## hexagonal ordered W₀.₇₅Mo₀.₂₅Se₂ (P6̄m2)
strained cells' levels (r2SCAN, without spin-orbit coupling) results
electrons' deformation potential: 2.2 eV

## Sr4PtAs2 (I-42d), temperature: 900, bands: hse06, carriers: electrons, doping: 19
strained cells' levels (r2SCAN, without spin-orbit coupling) results
electrons' deformation potential: 2.1 eV

## beta-As₂Te₃ (R3̄m), temperature: 600, bands: hse06, carriers: electrons, doping: 19
strained cells' levels (r2SCAN, without spin-orbit coupling) results
electrons' deformation potential: 3.1 eV

## rhombohedral ZrI₂ (R3̄m), temperature: 600, bands: hse06, carriers: electrons, doping: 19
strained cells' levels (r2SCAN, without spin-orbit coupling) results
electrons' deformation potential: 1.9 eV